Simulation summary

MnSe2 in Fd-3m
functional: PBE+rVV10L
density of states within about 0.4 eV of the Fermi level: 0.392 states/eV per atom
spin polarisation near the Fermi level: -3.96 %
largest spin moment on one atom: 2.988 μB
expt.: MnSe2 (cubic, Pa-3): ordered moment 5 μB (for Mn, 4.2 K)

orthorhombic VNbTi$_2$Si$_4$ in Pmmm, orthorhombic, at a pressure of 2.5 GPa
functional: DFT-PBE
density of states within about 0.2 eV of the Fermi level: 0.621 states/eV per atom